Calculated properties

compound & symmetry & system & theory & result \\
\hline
Hf2GeSiO8 & I-4 & +2.4% biaxial strain in the (110) plane, other dimensions held & DFT (PBEsol) & mean distance to the nearest neighbour 1.801 Å; shortest distance from Ge to its first shell of neighbours 1.789 Å; longest distance from Ge to its first shell of neighbours 1.795 Å \\
Ni$_{3}$Co$_{2}$Si$_{10}$ & Immm & +2% biaxial strain in (001), no Poisson relaxation & DFT (PBEsol) & mean distance to the nearest neighbour 2.312 Å; shortest distance from Ni to its first shell of neighbours 2.325 Å; longest distance from Ni to its first shell of neighbours 2.382 Å \\